reactant complex of the gas-phase abstraction Ru(CH3)Cp(CO)2 + OH → Ru(CH2)Cp(CO)2 + H2O, multiplicity = 2; ωB97M-V//ωB97X-D3(BJ) (remark: not checked against measurements); enthalpy at 298 K relative to the separated reactants -11.9 kJ/mol
reactant complex (RC) for the insertion reaction MoO2F2 + SiF2 → MoO2(SiF3)F in the gas phase, spin-zero state; PW6B95-D3(BJ)//ωB97X-D3(BJ) (remark: not checked against measurements); enthalpy at 298 K relative to the separated reactants -35.1 kJ/mol
the product complex of the gas-phase protolysis HfF4 + HI → HfF3I + HF, singlet; r²SCAN-D4//ωB97X-D3(BJ) (remark: not checked against measurements); enthalpy at 298 K relative to the separated reactants -0.7 kJ/mol
product complex (PC) for the ligand exchange IrF6(g) + AlCl3(g) → IrClF5(g) + AlCl2F(g), quartet spin state; ωB97M-V//ωB97X-D3(BJ) (remark: not checked against measurements; strong spin-orbit coupling is left out); enthalpy at 298 K relative to the separated reactants -185.5 kJ/mol
the product complex of the gas-phase ligand exchange AlH(CH3)2 + AlH3 → AlH2(CH3) + AlH2(CH3), singlet; ωB97M-V//ωB97X-D3(BJ) (remark: not checked against measurements); enthalpy at 298 K relative to the separated reactants -140.1 kJ/mol
intermediate species in the vapor-phase ligand exchange of WF6 with AlH3 producing WHF5 and AlH2F, singlet, both breaking and forming bonds present; PBE0-D3(BJ)//ωB97X-D3(BJ) (remark: not checked against measurements); enthalpy at 298 K relative to the separated reactants -75.0 kJ/mol
the reactant complex of the gas-phase protolysis MoCl5 + (CH3)2NNH2 → Mo(CH3N(CH3)NH)Cl4 + HCl, doublet; PBE0-D3(BJ)//ωB97X-D3(BJ) (remark: not checked against measurements); enthalpy at 298 K relative to the separated reactants -106.8 kJ/mol
reactant complex of the gas-phase ligand exchange Cu(Me-amd) + SiH2Cl2 → CuCl + SiH2ClN(C(CH3)(NCH3))(CH3), singlet; Me-amd: N,N'-dimethylacetamidinate; r²SCAN-D4//ωB97X-D3(BJ) (remark: not checked against measurements); enthalpy at 298 K relative to the separated reactants -129.7 kJ/mol
reactant complex (RC) for the abstraction In(CH3)3(g) + OH(g) → In(CH2)(CH3)2(g) + H2O(g), multiplicity = 2; PW6B95-D3(BJ)//ωB97X-D3(BJ) (remark: not checked against measurements); enthalpy at 298 K relative to the separated reactants -141.5 kJ/mol
reactant complex of the gas-phase reaction Hf(CH3O)(MeCp)2(CH3) + C6H5OH → Hf(OC6H5)(MeCp)2(CH3) + CH3OH, singlet; second reactant: a molecular model of a phenolic hydroxyl; surface modeled: an oxidised carbon mask, or a resist; PBE0-D3(BJ)//ωB97X-D3(BJ) (remark: not checked against measurements); enthalpy at 298 K relative to the separated reactants -41.6 kJ/mol
product complex of the gas-phase reaction Si(CH3)3(OCH3) + Si(NH2)4 → Si(CH3)3(NHSi(NH2)3) + CH3OH, singlet; second reactant: a molecular model of an amino group; surface modeled: silicon nitride; PW6B95-D3(BJ)//ωB97X-D3(BJ) (remark: not checked against measurements); enthalpy at 298 K relative to the separated reactants 6.9 kJ/mol
product complex of the gas-phase ligand exchange TiF4 + Al(N(CH3)2)3 → Ti(N(CH3)2)F3 + Al(N(CH3)2)2F, spin-zero state; ωB97M-V//ωB97X-D3(BJ) (remark: not checked against measurements); enthalpy at 298 K relative to the separated reactants -208.3 kJ/mol